DFT results

According to PBEsol, grain-boundary diffusion of P along the (11-24)[1-100] symmetric tilt boundary of hcp Ru (remark: the same calculation in r2SCAN missed its lab check) has an energy barrier for migration along [1-100] of the pair formed by P on a Ru site and a Ru vacancy of 1.99 eV, an energy barrier for migration along [22-4-3] of the pair formed by P on a Ru site and a Ru vacancy of 1.52 eV, an E_m^[1-100] (P interstitial/interstitialcy) of 2.62 eV and an E_m^[22-4-3] (P interstitial/interstitialcy) of 2.33 eV.